First-principles data

At the PBEsol level, a neutral native Sr interstitial ($\mathrm{Sr_{i}}$) in SrCrF$_4$ (space group I4/mcm) (24-atom cell, from the pure elements) shows an E$_{form}$ of 1.69 eV. At the HSE06 level, a neutral Xe interstitial in MgCdSeTe (space group Cc) (32-atom cell) shows a calculated largest gap near E$_F$ of 1.820 eV and a calculated energy gap between occupied and unoccupied states of 1.820 eV.